DFT results

harmonic transition-state theory on optB88-vdW//rev-vdW-DF2 gives SiOC(CH3)(CHC(CH3)(O))_ad → acac_ad + Si_ad on ruthenium (0001) (acac: acetylacetonate) (remark: the same calculation in rev-vdW-DF2 missed its lab check on barriers) a log10 k_fwd (s⁻¹) at 200 °C of 8.6, a log10 k_fwd (s⁻¹) at 300 °C of 9.4, a log10 k_fwd (s⁻¹) at 400 °C of 9.9 and a log10 k_b (s⁻¹ per site, unit coverages) at 300 °C of 8.7. ωB97M-V//ωB97X-D3(BJ) gives O⁺ elimination from RuO2⁺ in vacuum to yield RuO (remark: not checked against measurements) a reaction energy for dissociation at 0 K of 8.94 eV.